First-principles data

Within r²SCAN+rVV10, the reaction Si-H* + Ru(EtCp)(dmpd) → Si-Ru(dmpd)* + EtCpH (with further changes of bonds; Ru(EtCp)(dmpd) = (2,4-dimethylpentadienyl)(ethylcyclopentadienyl)ruthenium) on Si(100)-(2×1):H with one H per dimer atom (in-plane cell area 1.18 nm²) (remark: other bonds change too) is found to have a length of the new Ru-Si bond in the product of 2.36 Å.
Interstitial H (charge 0; as H on metal; nearest metals Zn at 1.7 Å, Zn at 1.8 Å, Ga at 3.1 Å, Zn at 3.4 Å and Ga at 3.6 Å) in amorphous InGaZnO4 of low density (5.53 g/cm³) was studied in HSE06 on r²SCAN geometries (remark: not checked against measurements; a learned potential made the glass; the structure isn't a minimum in HSE06; this form is never the stable one in HSE06), where its overall ESR hyperfine broadening from In, Ga and H nuclei (standard deviation σ) equals 12.2 mT, its standard deviation σ of the entire In, Ga and H hyperfine pattern in ESR after removing the nucleus with the largest contribution equals 2.4 mT and its spin participation ratio (as a fraction of a cell of about 170 atoms) equals 0.031.
F in place of one Rh atom 5.2 Å below the Rh(110) surface was studied in r²SCAN+rVV10 on rescaled rev-vdW-DF2 geometries (remark: the same calculation in rev-vdW-DF2 missed its lab check on pure metals), where its F-for-Rh substitutional energy with μ(F) = E(HF, gas) − ½E(H2, gas) and μ(Rh) = E(solid Rh) per atom equals 3.45 eV.
the gas-phase reaction [AlH2F]2 → 2 AlH2F was studied in a collision-limit estimate on r²SCAN-D4//PBE0-D3(BJ) (remark: not checked against measurements), where its log10(k∞,max/s⁻¹) at 200 °C equals -2.1, its log10(k∞,max/s⁻¹) at 300 °C equals 1.5 and its log10(k∞,max/s⁻¹) at 400 °C equals 3.9.
the gas-phase ion-pair formation e⁻ + HfF4(PMe3) → HfF3(PMe3)⁺ + F⁻ + e⁻ was studied in r²SCAN-D4//ωB97X-D3(BJ) (remark: not checked against measurements), where its thermodynamic threshold energy at 0 K equals 8.93 eV.
Ge2Ir3La (P6/mmm) (r²SCAN geometry) was studied in hybrid DFT (HSE06), where its resistivity–mean free path product for transport along a, constant-λ approximation equals 39.5 ×10⁻¹⁶ Ω m², its ρλ along the c axis at constant λ equals 8.48 ×10⁻¹⁶ Ω m² and its ρλ product (constant mean free path, from the direction-averaged conductivity) equals 17.8 ×10⁻¹⁶ Ω m².
The 19 O atoms (those within 4 Å of the defect) at an O vacancy holding two H (charge 0; as two H on metals; the missing O was bonded to 1 In, 2 Ga and 1 Zn; nearest metals Zn at 1.9 Å, Ga at 2.0 Å, In at 2.2 Å, Ga at 3.0 Å and Ga at 3.2 Å) in amorphous In-Ga-Zn oxide (In:Ga:Zn = 1:2:1) was studied in DFT (r2SCAN) (remark: not checked against measurements; a learned potential made the glass; includes a lasting rearrangement of the glass), where its mean initial-state ΔE_B(O 1s) relative to the same atoms with no defect equals -0.06 eV.
Within r²SCAN-D4//ωB97X-D3(BJ), the gas-phase dissociative electron attachment e⁻ + Ga(allyl)Me2 → GaMe2⁻ + allyl (remark: not checked against measurements) is found to have a thermodynamic threshold energy at 0 K of 1.42 eV.
Within ωB97M-V/SMD//B3LYP-D4, the third intermediate in the aqueous cleavage of the Si-O bond of Si(NHSiH3)2(OH)-OSiH3 (a cluster model of silicon oxynitride) by water (helped by H3PO4) (3 further explicit waters, etchant at 1 mol/L, associative path; at this point: adduct) is found to have a Wiberg bond order between the central Si and the leaving O of 0.39, an IAO net charge q(Si) of the central atom of 1.80 e and an IAO charge on the leaving O of -0.87 e.
Within r²SCAN-D4//rev-vdW-DF2, solid Sn(C6H11S)4 (C6H11S has SMILES [S-]C1CCCCC1) (molecular crystal, space group P42/n, 2 formula units per primitive cell) (remark: the same calculation in rev-vdW-DF2 missed its lab check on differences between like compounds) is found to have an E_sub (no ZPE or thermal corrections) of 157.6 kJ mol⁻¹, a heat of sublimation at 298 K of 156.0 kJ mol⁻¹ and a D4 contribution to ΔE_sub (static) of 112.6 kJ mol⁻¹.
Within TASK, interstitial H near the a-Al2O3/a-InGa3Zn2O8 interface (depth of 3.0 Å in amorphous InGa3Zn2O8 from interface 2, 1 O neighbor(s) in charge state +1, 1 Ga and 1 In neighbor(s) in charge state -1) (remark: one site in one model; one charge is only metastable; the glass itself may hold the carrier; not converged with the cell's size; its depth differs with its charge; the same calculation in HSE06 missed its lab check) is found to have a (+1/-1) charge transition level above the a-InGa3Zn2O8 VBM of 2.94 eV.
Within LAK on r²SCAN geometries, a Ga atom (bonded to 5 O; to 4 O without the defect; 3.79 Å from the defect) at interstitial H (charge -1; as a hydroxyl; nearest metals Ga at 2.4 Å, Ga at 2.6 Å, Ga at 2.7 Å, Ga at 2.8 Å and Ga at 2.9 Å) in amorphous Ga2O3 (remark: such values missed their lab check; a learned potential made the glass; metals trap two of the electrons, and in HSE06 such forms are almost never as stable as charge +1; includes a lasting rearrangement of the glass) is found to have a ⁷¹Ga C_Q of -14.6 MHz.
Within RPBE on rescaled rev-vdW-DF2 geometries, one iodine atom incorporated on the tantalum sublattice of Al3Ta at 4.0 Å below the aluminum-terminated (110) face (I shifts off the site during geometry optimization) (remark: the same calculation in rev-vdW-DF2 missed its lab check on pure metals; a host atom moved far off its site) is found to have an I-for-Ta substitutional energy with μ(I) = E(HI, gas) − ½E(H2, gas) and μ(Ta) = E(solid Ta) per atom of 4.87 eV.
Within r²SCAN+rVV10, the reaction Hf(NMe2)* + F* + HNMe2(g) → Hf(NMe2)2* + HF(g) at a top Hf atom (originally bonded to 6 F) on amorphous HfF4 (1.39 nm² slab cell) (remark: not checked against measurements; one site of one small amorphous model) is found to have a ΔE of ligand uptake of 1.17 eV.
Within DFT-PBEsol, the antipolar Pbca phase of Hf0.5Zr0.5O2 with 6.25% of the cations replaced by Y, another 6.25% by Sc and 3.12% of the O atoms removed for charge compensation (zero stress, one Hf14Zr14Y2Sc2O62 special quasirandom structure (SQS)) (remark: not checked against measurements) is found to have a min(a_pc, b_pc, c_pc) of 5.047 Å, an intermediate pseudocubic lattice parameter of 5.087 Å and a pseudocubic long-axis length of 5.217 Å.
the aqueous cleavage of the Si-O bond of Si(CH3)-O at a corner of the cage Si4O6, whose other corners bear H (a cluster model of a low-k organosilicate) by water (helped by H3PO4) (3 extra explicit H2O, [etchant] = 1 M, direct route, no adduct) was studied in ωB97M-V/SMD//B3LYP-D4 (remark: this method missed its lab check), where its electronic energy of the reactant complex relative to the isolated reactants equals -31.2 kJ mol⁻¹, its electronic energy of the transition state relative to the separated reactants (Si-O forms, Si-O breaks and 4 H transfers) equals 20.2 kJ/mol and its electronic energy of the product complex relative to the isolated reactants equals -94.4 kJ mol⁻¹.
Within DFT (r2SCAN), H interstitial in 3:1:2 (In:Ga:Zn) amorphous In-Ga-Zn oxide (structure 2, 168 atoms per cell, E_F = E_C, μ = ½E(H2)) (remark: a learned potential made the glass; the activation energy is too high, to judge by measurements) is found to have a formation energy of the most stable site plus percolation barrier for migration, charge +1 of -0.09 eV.
O interstitial in an amorphous SiO2 stack between TiN(001) electrodes with 1.7 nm⁻² excess O (2.0 Å from the outermost atomic plane of the electrode at interface 1, 8.6×10¹³ cm⁻²) was studied in DFT (r2SCAN) (remark: one site in one model), where its Bader electrons gained by the electrode from the defect equals -1.11, its distance from the O atom to its nearest bonded neighbour, Si equals 1.71 Å and its oxygen Bader charge equals -1.28 e.
Within transition-state theory on ωB97M-V//r²SCAN+rVV10, HfI4 adsorbed on a full inhibitor layer of trimethoxy(propyl)silane (bound by Si(nPr)(OMe)3 + H* → SiC5H13O2* + CH4O; 2.5 per nm²) on amorphous HfO2 with 6.7 OH per nm² (1.19 nm² cell) (remark: not checked against measurements; one patch of a glass that a learned potential made; with estimated vibrations) is found to have a common logarithm of k_des in s⁻¹ for the molecularly adsorbed species leaving intact at 150 °C of 11.3 and a common logarithm of k_des in s⁻¹ for the molecularly adsorbed species leaving intact at 250 °C of 12.5.
P21/c Hf0.5Zr0.5O2 with 12.5% of the cations replaced by Al and 12.5% by Nb (zero stress, one Hf12Zr12Al4Nb4O64 special quasirandom structure (SQS)) was studied in DFT (LDA) (remark: not checked against measurements), where its min(a_pc, b_pc, c_pc) equals 5.004 Å, its intermediate pseudocubic lattice parameter equals 5.056 Å and its pseudocubic long-axis length equals 5.221 Å.
Within LAK + a wind-force scattering model, a single Au self-diffusion hop by the vacancy mechanism in AlAu (P2_1/m) (initial site Au 2e (first neighbor Al, 2.61 Å), final site Au 2e (first neighbor Al, 2.59 Å), jump distance 3.1 Å, fractional Δx = -0.12, Δy = 0, Δz = -0.48, lattice angle β = 92°) (remark: the same calculation in r2SCAN missed its lab check) is found to have an electron-wind parameter K = ρZ_wind for I ∥ jump vector, counted negative when the wind drives the atom along the electron flow of -43 μΩ-cm.
the aqueous cleavage of the Si-N bond of Si(NHSiH3)2(OH)-NHSiH3 (a cluster model of silicon nitride) by H2F3⁻ (3 further explicit waters, etchant at 1 mol/L, associative path) was studied in ωB97M-V/SMD//B3LYP-D4 (remark: this method missed its lab check; ωB97M-V's Si-N barriers are far below those from measured etch rates), where its gas-phase electronic contribution to ΔG‡ at 25 °C equals -50.7 kJ mol⁻¹, its continuum solvation correction ΔΔG_solv to the free-energy barrier at 25 °C equals 12.9 kJ mol⁻¹, its ZPE contribution to ΔG‡ at 25 °C equals 18.0 kJ mol⁻¹, its ΔH‡_thermal (25 °C, excl. ZPE) equals 0.4 kJ mol⁻¹ and its entropic contribution (−TΔS‡) to the Gibbs free energy of activation at 25 °C equals 57.1 kJ mol⁻¹.
Within r²SCAN+rVV10, (2×2)-O/Ru(0001) (1/4 ML O, hcp) with an additional 4.0 F nm⁻² adsorbed (1.01 nm² slab cell) is found to have an initial mean Bader charge of surface Ru later bonded to 1 added F of -0.01 e, a mean Bader charge of surface Ru bonded to 1 added F, after modification of 0.37 e, a ⟨d(Ru–Ru)⟩ of the intact back bonds before modification for surface Ru bonded to 1 of the added F atoms of 2.650 Å and a ⟨d(Ru–Ru)⟩ of the intact back bonds after modification for surface Ru bonded to 1 of the added F atoms of 2.656 Å.
Within DFT-PBEsol, Mg+Zr co-substituted rocksalt GaN (cation-site fractions: 12.5% Mg, 12.5% Zr) (zero stress, one Ga36Mg6Zr6N48 special quasirandom structure (SQS)) (remark: the same calculation in r2SCAN+rVV10 missed its lab check) is found to have a relative energy with respect to the wurtzite phase of 467.9 meV per formula unit.
monoclinic P21/c HfO2 with 6.25% cation-site Lu doping and 1.56% of O sites vacant for charge compensation (zero stress, one Hf30Lu2O63 special quasirandom structure (SQS)) was studied in r²SCAN+rVV10, where its average Born effective charge of Lu equals 3.78 e, its average Born effective charge of Hf equals 5.11 e and its average Born effective charge of O equals -2.55 e.
An O atom (bonded to 2 In and 2 Ga at 1.88 to 2.39 Å) in amorphous In-Ga-Zn oxide (In:Ga:Zn = 2:2:1) (defect-free, quenched sample 3) was studied in HSE06 on r²SCAN geometries (remark: such values missed their lab check; a learned potential made the glass), where its ¹⁷O quadrupolar coupling constant C_Q equals 2.72 MHz.
An As substitutional on Zn in B4 zinc oxide (charge +2, spin 1/2, about C3v symmetry, nucleus: Zn with 4 O at 1.96 to 1.99 Å, 5.63 Å from the atom with the most spin, mean of 3 alike) was studied in DD-PBE0 on HSE06 geometries (remark: this charge is never the stable one), where its local spin population from Voronoi analysis equals 0.001 electrons.
B_Ga at the (0001) extrinsic stacking fault in gallium nitride (P6_3mc) (defect charge of 0) was studied in DFT (r2SCAN) (remark: not checked against measurements), where its segregation energy at the site closest to the fault plane (negative = bound) equals -0.013 eV, its ΔE_seg (most favorable site near the fault, negative = segregation favored) equals -0.019 eV and its Δγ per 1% of sites (dilute random solution estimate) equals -1.8 mJ/m².
A Si atom (in a molecule with no bond to the surface; bonded to C and 3 Cl) of intact adsorbed Si(nPr)Cl3 on amorphous SiO2 with 4.1 OH groups/nm² (coverage 0.69 × 10¹⁴ cm⁻²) was studied in r²SCAN+rVV10 (remark: one small patch, and a learned potential made the glass; the surface is metastable, as it has a lower form), where its r(Si-C) equals 1.84 Å, its shortest Si–Cl bond length equals 2.02 Å, its length of the longest silicon–chlorine bond equals 2.06 Å and its height relative to the topmost heavy atom of the surface before adsorption equals 0.7 Å.
the Σ11 (113)[1-10] symmetric tilt grain boundary in CsCl-type RhAl was studied in DFT (r2SCAN) (remark: not checked against measurements), where its work of separation equals 3.40 J/m^2.
Within PBEsol on r²SCAN geometries, Mo impurity in iridium (Fm-3m) (remark: the same calculation in r2SCAN missed its lab check on differences between solutes; this route is in doubt) is found to have an equilibrium vacancy-mechanism diffusion activation energy Q, measured from its lowest-energy site of 4.91 eV.
the bimolecular gas-phase addition step NH3 + WO2Cl2 → W(NH2O)(OH)Cl2 was studied in r²SCAN-D4//ωB97X-D3(BJ) (remark: not checked against measurements; DFT didn't confirm the whole path; part of the path wasn't followed, so the barrier may be higher; strong spin-orbit coupling is left out), where its 298 K enthalpy of the transition structure for elementary step 2 of 2 on the singlet PES relative to infinitely separated reactants equals 398.8 kJ mol⁻¹.